Simulation summary

| compound | case | method | remark | result |
|---|---|---|---|---|
| amorphous ternary oxide containing indium and gallium in a mole ratio of 2 to 1 | In atom (neighbours O at 2.04, 2.11, 2.16, 2.16, 2.25 and 2.36 Å; nearest metal In at 3.29 Å; 2.29 Å from the defect) at interstitial H (charge +1; as a hydroxyl; nearest metals In at 2.3 Å, In at 2.5 Å, In at 2.8 Å, In at 2.8 Å and In at 2.8 Å) | HSE06 ΔSCF on r²SCAN geometries | not checked against measurements; a learned potential made the glass; without the cell's charged background, about 0.2 eV higher per unit of positive charge | core-level In 3d binding-energy shift (relative to its element's mean in the defect-free film) -0.19 eV |
| amorphous SiO2 on amorphous InGaZnO4 (model 2) | In atom (bonded to 5 O at 2.07 to 2.48 Å and 1 N at 2.12 Å; bonded to the added N; 0.3 Å into the amorphous InGaZnO4 from the interface) at an O vacancy with added N (charge +1; 1.6 Å into the amorphous SiO2 from the interface) in a stack | r²SCAN ΔSCF on HSE06 geometries | atoms' shifts narrowly missed their lab check; one small model of the interface | core-level In 3d binding-energy shift (relative to the same atom without the defect) 0.28 eV |
| amorphous ternary oxide containing indium and gallium in a mole ratio of 3 to 1 | In atom (with a share of the trapped electrons; neighbours O at 2.04, 2.10, 2.12, 2.24 and 2.37 Å; nearest metal Ga at 3.12 Å; 2.25 Å from the defect) at an O vacancy (charge 0; the missing O was bonded to 2 In and 2 Ga; nearest metals Ga at 1.7 Å, In at 2.3 Å, Ga at 2.4 Å, In at 2.5 Å and Ga at 3.5 Å) | HSE06 ΔSCF on r²SCAN geometries | not checked against measurements; a learned potential made the glass; the structure isn't a minimum in HSE06; it may ionize in a larger cell | core-level In 3d binding-energy shift (relative to its element's mean in the defect-free film) -0.31 eV |
| non-crystalline In–Ga–Zn oxide with [In]:[Ga]:[Zn] = 2:1:2 | In atom (with a share of the trapped electrons; neighbours O at 2.09, 2.16 and 2.19 Å; nearest metal Zn at 2.71 Å; 2.82 Å from the defect) at an O vacancy holding one H (charge -1; as H on metal; the missing O was bonded to 1 Ga and 3 Zn; nearest metals Zn at 1.7 Å, Ga at 2.1 Å, Zn at 2.5 Å, Zn at 2.8 Å and In at 2.8 Å) | HSE06 ΔSCF on r²SCAN geometries | not checked against measurements; a learned potential made the glass; it may ionize in a larger cell; metals trap two of the electrons, and in HSE06 such forms are almost never as stable as charge +1; without the cell's charged background, about 0.2 eV higher per unit of positive charge | core-level In 3d binding-energy shift (relative to its element's mean in the defect-free film) -0.10 eV |